Calculated properties

AcTiO3 (I4/mcm, No. 140), no spin by r2SCAN => density 8.41 g/cm3, E_coh per atom 6.84 eV per atom, DOS at EF 0.36 per eV per atom
Li3CuO3 (P42/mnm, No. 136) by r2SCAN+rVV10 => density 3.25 g/cm3, E_compound − E_competing phases 302 meV atom⁻¹, E_coh per atom 3.85 eV per atom [experimental value: density = 3.17 g/cm³ (Li3AuO3 type, powder)]